gas-phase protolysis Mo(N(CH3)2)4 + HCl → Mo(N(CH3)2)3Cl + HN(CH3)2 / ωB97M-V//ωB97X-D3(BJ) / Eckart tunneling factor at the highest transition state (100 °C): 1 / Eckart tunneling factor at the highest transition state (200 °C): 1 / Eckart tunneling factor at the highest transition state (300 °C): 1 / Eckart tunneling factor at the highest transition state (400 °C): 1
GaN, Al in an interstitial position, charge state +3, free-carrier scattering neglected, defect concentration 1 × 10²⁰ cm⁻³, directionally averaged / HSE06 (partly with r2SCAN force constants) + T-matrix and Boltzmann transport (remark: the same calculation in r2SCAN missed its lab check on dopants that give free carriers; the defect's scattering is probably a little low) / lattice thermal conductivity at 300 K (free paths limited by boundaries to 20 nm): 12.8 W/(m K) / lattice thermal conductivity at 300 K (free paths limited by boundaries to 100 nm): 22.5 W/(m K) / lattice thermal conductivity at 300 K (free paths limited by boundaries to 1000 nm): 38.0 W/(m K)
H-passivated Si(001)-2×1, except at the reaction site, with a single subsurface Ga atom just below that site, reaction SiH2Cl2(g) → SiH2Cl* + Cl* (dissociative adsorption) at the two atoms of one dimer (bare Si and bare Si), in-plane supercell area 2.36 nm² / r2SCAN+rVV10 (remark: not checked against measurements) / adsorption energy before reaction (negative if bound): -0.39 eV / reaction energy (from the separated reactants to the product): -1.68 eV
H2 adsorbed on Mo(321) precovered with 13.5 H per nm², 1.11 nm² cell / rev-vdW-DF2 / net Bader charge on the adsorbate: -0.08 e / work function change on adsorption: -0.23 eV / highest harmonic wavenumber of the adsorbate: 3001 cm-1
amorphous In-Zn oxide (In:Zn = 1:3), O atom (bonded to 4 Zn; 3.51 Å from the defect) at an O vacancy (charge 0; the missing O was bonded to 1 In and 3 Zn; nearest metals Zn at 1.6 Å, Zn at 1.8 Å, In at 1.9 Å, Zn at 3.1 Å and Zn at 3.2 Å) / DFT-r2SCAN (remark: not checked against measurements; a learned potential made the glass; it may ionize in a larger cell; with the core hole its sign may differ) / initial-state O 1s binding-energy shift (relative to its element's mean in the defect-free film): -0.10 eV / initial-state O 1s binding-energy shift (relative to the same atom without the defect): -0.04 eV
bare (100) face of TiN, C atom (bonded to 3 H and C; 2.8 Å above the adsorbate-free surface's top heavy atom; one of 2 alike) of intact adsorbed tBuCOOH, coverage 0.86 × 10¹⁴ cm⁻² / r2SCAN on r2SCAN+rVV10 geometries (remark: at best metastable, as a reacted form is lower) / Bader charge of C (ground state): -0.03 e
Ta3B2 (P4/mbm) / DFT-r2SCAN (remark: not checked against measurements) / squared Drude plasma energy (along a): 18.7 eV² / squared Drude plasma energy (along c): 30.8 eV²
the Σ87 (11 -7 2)[11-2] symmetric tilt grain boundary in bcc Ta / DFT-r2SCAN (remark: may depend on the cell's size) / radius of the largest interstitial hole, to the nearest nucleus: 2.11 Å
low-density non-crystalline InGaZnO4 (mass density 4.75 g/cm³), In atom (bonded to 5 O; to 6 O without the defect; 2.43 Å from the defect) at an O vacancy (charge +2; the missing O was bonded to 1 In and 2 Ga; nearest metals Ga at 1.9 Å, Ga at 2.0 Å, In at 2.4 Å, Ga at 3.3 Å and Ga at 3.5 Å) / HSE06 on r2SCAN geometries (remark: such values missed their lab check, which had only other elements; a learned potential made the glass) / quadrupole coupling C_Q of ¹¹⁵In: -74 MHz
aqueous oxidation of the Ge-Ge bond of Ge(GeH3)(OH)2-GeH3 (a cluster model of germanium) by peracetic acid with HF, +3 explicit H2O, [preassociated etchant] = 1 M, stepwise oxidation / LC-ωPBE-D3(BJ)/SMD//B3LYP-D4 (remark: this method missed its lab check; no saddle was found, so a constrained structure stands in for it) / Gibbs energy of the first transition state relative to the separated reactants (Ge-O forms, 25 °C): 50.7 kJ/mol
an O vacancy in amorphous In-Ga-Zn oxide (In:Ga:Zn = 5:1:3), Fermi level at the conduction band minimum, against ½O2 / DD-PBE0 (remark: a learned potential made the glass; not checked against measurements) / standard deviation over samples of the lowest formation energy plus long-range migration barrier (charge +2): 0.28 eV
a free-standing (112) film of 8 cation layers cut from tetragonal (P42/nmc) HfO2, indexed on a 3.6 × 3.6 × 5.2 Å cell, with 1 H2O taken up on each face per 36 Å² cell / r2SCAN+rVV10 (remark: not checked against measurements; it may have no barrier to the lower form; sensitive to the arrangement of H; only metastable) / change from the bulk in the spacing between cation layers 7 and 8 (counted from the face with the higher vacuum level): -8.3 %
[Mn(NH2OH)2(H2O)4]²⁺ complex in water, octahedral, sextet, ligand bound by 1 O on N and 1 amine N, protonated at O on N and amine N; ligand, in any protonation state: hydroxylamine / B3LYP-D4/C-PCM with no outer waters / O-H bond length of the most positive H: 0.971 Å / zero-point energy: 479.5 kJ/mol / coordination number of Mn: 6
low-cristobalite SiO2 (101) facet terminated by single silanols at 4.9/nm², surface O atom (bonded to Si, and to Hf of the adsorbate; 0.3 Å below the adsorbate-free surface's top heavy atom) beside the adsorbed product of the step Hf-O-H* + Ti(OMe)4 → Hf-O-Ti(OMe)3* + MeOH (earlier: HfCl4 binds at O-H and loses Cl as HCl, then H2O replaces the grafted group's Cl with OH, releasing HCl (three times)), coverage 0.61 × 10¹⁴ cm⁻² / HSE06 ΔSCF on r2SCAN+rVV10 geometries (remark: its lab check passed, but had no case like this; the product may have lower forms) / core-level O 1s binding energy (from the vacuum level of the adsorbate-free surface, calibrated to one measured line): 536.72 eV / core-level O 1s binding-energy shift (relative to the substrate's own line): -1.23 eV
gas-phase EI fragmentation AsF2Br + e⁻ → [AsFBr]⁺ + F + 2e⁻ / PBE0-D3(BJ)//ωB97X-D3(BJ) (remark: not checked against measurements) / thermochemical threshold energy at 0 K: 13.27 eV
abstraction AlH(CH3)2(g) + NH2(g) → Al(CH3)2(g) + NH3(g) / ωB97M-V//ωB97X-D3(BJ) / Eckart tunneling factor at the highest transition state (100 °C): 1 / Eckart tunneling factor at the highest transition state (200 °C): 1 / Eckart tunneling factor at the highest transition state (300 °C): 1 / Eckart tunneling factor at the highest transition state (400 °C): 1